With PBE0-D3(BJ)//ωB97X-D3(BJ), we obtain for the gas-phase dissociative ionization e⁻ + AlMeCl2 → AlMeCl + Cl⁺ + 2 e⁻ (remark: not checked against measurements) an Eth (thermochemical, 0 K) of 17.95 eV.
Calculations on HCl on Al/Ni-terminated NiAl(110) with r2SCAN+rVV10//rev-vdW-DF2 (remark: the same calculation in rev-vdW-DF2 missed its lab check on binding energies) yield a ΔG of adsorption at 200 °C and a pressure of 10 Pa, harmonic adsorbate model of 0.70 eV, a ΔG of adsorption at 300 °C and a pressure of 10 Pa, harmonic adsorbate model of 0.89 eV and a ΔG of adsorption at 400 °C and a pressure of 10 Pa, harmonic adsorbate model of 1.07 eV.
Calculations on the reaction [O]* + Mo(CO)6 → [O]Mo(CO)5* + CO at a full inhibitor layer of butanoic acid (bound by nPrCOOH → C4H7O* + O* + ½ H2; 3.9 per nm²), less one molecule per cell, on Mo(110) (clean surface) (1.54 nm² surface unit cell) with optB88-vdW//r2SCAN+rVV10 (remark: not checked against measurements; from a constrained structure, not a true saddle) yield a transition-state energy referenced to the reactants at infinite separation of 0.18 eV and a transition-state energy relative to the adsorbed state of 0.91 eV.
Calculations on the reaction SiCl4* → SiCl3* + Cl* on Si-terminated Mo5Si3(110) with r2SCAN+rVV10//rev-vdW-DF2 (remark: the same calculation in rev-vdW-DF2 missed its lab check) yield an activation energy from the adsorbed reactant of 0.66 eV and an apparent activation energy relative to the gas-phase reactant of 0.23 eV.